{"compound": "monoclinic Pt₂SSe₂Te", "space_group": "P2₁", "system": "2D form, 2L", "method": "HSE06", "remark": "doubtful", "E_vac − E_CBM [eV]": 4.30}
{"compound": "MgPt6Sn", "space_group": "P4/mmm", "system": "neutral Pt vacancy (next to 2 Mg, 8 Pt and 2 Sn), 32-atom cell, from the pure elements", "method": "PBEsol", "E_f [eV]": 1.46}
{"compound": "monoclinic intermetallic In₂Al", "space_group": "C2/c", "system": "Al-site Cd, 1/8 substitution", "method": "vdW-DF3-opt1", "remark": "doubtful: it includes the strain energy of another functional's geometry", "substitution energy E_sub [eV]": -0.02}
{"compound": "orthorhombic intermetallic TiNi₃Al₆", "space_group": "Amm2", "method": "PBEsol", "volume per atom [Å3/atom]": 13.5}
{"compound": "orthorhombic sodium nickel oxide (NaNiO₂)", "space_group": "Pmmn", "system": "(100) surface plane, 4.2-Å-thick slab", "method": "HSE06", "remark": "doubtful: it includes the strain energy of another functional's geometry", "specific surface energy [J/m2]": 1.21}
{"compound": "tetragonal barium iridium oxide (Ba₂IrO₄)", "space_group": "I4/mmm", "system": "Ir-site Al, 1/5 substitution", "method": "r²SCAN", "substitution energy E_sub [eV]": -6.26}
{"compound": "triclinic Pt₂S₃Se₅V₂", "space_group": "P1", "system": "vanadium-site Cr (next to 3 S and 3 Se), 1/4 substitution", "method": "BEEF-vdW", "remark": "doubtful: it includes the strain energy of another functional's geometry", "substitution energy E_sub [eV]": 0.48}
{"compound": "trigonal intermetallic Sc₂HfIr₂(11-20) surface", "space_group": "P-3m1", "system": "6.7-Å-thick slab", "method": "r²SCAN", "specific surface energy [J/m2]": 1.81}
{"compound": "NiAs-type titanium monoselenide", "system": "Ti-site Cu, 1/18 substitution", "method": "r²SCAN", "lattice parameter a [Å]": 3.495, "cell length c [Å]": 6.581, "mean dopant-site bond length (CN = 6) [Å]": 2.581, "relative change in mean atomic volume [%]": 1.441}
{"compound": "orthorhombic rubidium lithium vanadium sulfide (Rb₂LiVS₄)", "space_group": "Fddd", "system": "(010) surface plane, 13.0-Å-thick slab", "method": "r²SCAN", "E_vac − E_CBM [eV]": 3.86}
{"compound": "triclinic scandium sulfide (Sc₃S₄)", "space_group": "P-1", "system": "S-site Se (4-fold site), 1/16 substitution", "method": "PBEsol", "substitution energy E_sub [eV]": 0.51}
{"compound": "Rb4AlIn5", "space_group": "I4mm", "method": "PBEsol", "volume per atom [Å3/atom]": 36.0}
{"compound": "tetragonal intermetallic Ca₅Mg₄Y(101) surface", "space_group": "P4/mmm", "system": "7.6-Å-thick slab", "method": "PET-OMAD-S (machine-learned potential)", "specific surface energy [J/m2]": 0.63}
{"compound": "VP4", "system": "(001) film, about 8 Å thick", "method": "PBEsol", "average DOS within approximately ±0.2 eV of the Fermi level [states/eV per atom]": 0.587}
{"compound": "trigonal intermetallic Fe₂Co₃Pd₃", "space_group": "P3m1", "method": "PBEsol", "computed band gap [eV]": 0.00}
{"compound": "monoclinic tin mercury selenide (Sn₅HgSe₆)", "space_group": "C2/m", "system": "(010) surface plane, 12.5-Å-thick slab", "method": "PET-OMat-S (machine-learned potential)", "specific surface energy [J/m2]": 0.17}
{"compound": "monoclinic intermetallic V₂Ru₃Ir₃", "space_group": "Pm", "system": "neutral vacancy on the Ir sublattice (site 2 of 3), pure-element reservoirs, 32-atom supercell", "method": "r²SCAN", "E_f [eV]": 3.18}
{"compound": "tetragonal intermetallic TiTa₂Ru₄Al(110) surface", "space_group": "P4/mmm", "system": "10.9-Å-thick slab", "method": "PBEsol", "E_vac − EF [eV]": 4.63}
{"compound": "rhombohedral intermetallic La₆Ir₂CoAu", "space_group": "R3", "system": "Ir-site Ag (next to 1 Au and 6 La), 1/6 substitution", "method": "LDA", "average DOS within approximately ±0.4 eV of the Fermi level [states/eV per atom]": 0.907}
{"compound": "tetragonal magnesium zinc oxide (MgZn₇O₈)", "space_group": "I-42m", "system": "neutral Li interstitial, pure-element reservoirs, 32-atom supercell", "method": "WC", "remark": "doubtful: it includes the strain energy of another functional's geometry", "E_f [eV]": -0.27}
{"compound": "monoclinic Al₂As₆BIn₃", "space_group": "Cm", "method": "r²SCAN", "volume per atom [Å3/atom]": 23.9}
{"compound": "lead tin telluride (PbSnTe₂)", "system": "thin film exposing the (11-20) face, parent-cubic {110} orientation, with a thickness of about 9 Å", "method": "r²SCAN", "E_vac − E_CBM [eV]": 3.84}
{"compound": "delafossite LaCuO2", "space_group": "R-3m", "system": "Se substituting for O, 1 in 16", "method": "GW (G0W0 from PBEsol)", "computed widest band gap in the vicinity of the Fermi level [eV]": 3.352, "computed HOMO-LUMO energy gap ΔEHL [eV]": 3.352}
{"compound": "tetragonal intermetallic Ga₂Sn₂Bi(100) surface", "space_group": "P4/mbm", "system": "8.5-Å-thick slab", "method": "r²SCAN", "remark": "doubtful", "average DOS within approximately ±0.2 eV of the Fermi level [states/eV per atom]": 0.364}
{"compound": "tetragonal AsLaORh(100) surface", "space_group": "P4/nmm", "system": "6.1-Å-thick slab", "method": "LDA", "average DOS within approximately ±0.2 eV of the Fermi level [states/eV per atom]": 0.496}
{"compound": "cubic perovskite BaMoO3", "space_group": "Pm-3m", "system": "Ti substituting for Ba, 1 in 8", "method": "r²SCAN", "remark": "doubtful: the cell's symmetry or starting geometry may have kept it from a lower structure", "average DOS within approximately ±0.4 eV of the Fermi level [states/eV per atom]": 0.378, "spin polarization near EF [%]": 0.90, "cell spin magnetic moment [μB]": 2.047, "maximum local spin moment [μB]": 1.806}
{"compound": "monoclinic yttrium niobate (YNbO₄)", "space_group": "P2/c", "system": "(010) surface plane, 5.4-Å-thick slab", "method": "EV93", "E_vac − E_CBM [eV]": 2.41}
{"compound": "orthorhombic intermetallic Ta₇Mo", "space_group": "Pmmm", "method": "HSE06", "average DOS within approximately ±0.4 eV of the Fermi level [states/eV per atom]": 0.907}
{"compound": "orthorhombic zirconium iridium silicide (ZrIrSi)", "space_group": "Pnma", "system": "(100) surface plane, 9.8-Å-thick slab", "method": "SCAN+rVV10", "E_vac − EF [eV]": 4.93}
{"compound": "RuZn3", "space_group": "I4/mmm", "system": "(100) surface, 3.7 Å film", "method": "LDA", "E_vac − EF [eV]": 3.57}
{"compound": "orthorhombic CN₄Zr₅", "space_group": "Immm", "system": "neutral vacancy on the Zr sublattice (site 3 of 3), 30-atom host supercell", "method": "r²SCAN", "mean outward displacement of first-shell atoms from the defect site [Å]": 0.114, "displacement d_max of the most displaced host atom [Å]": 0.135}
{"compound": "orthorhombic copper zinc germanium selenide (Cu₂ZnGeSe₄)", "space_group": "Fmm2", "method": "HSE06", "computed band gap [eV]": 0.83, "experimental value": "Cu2ZnGeSe4 (phase not stated): band gap = 1.57 eV (300 K, direct, average or recommended value)"}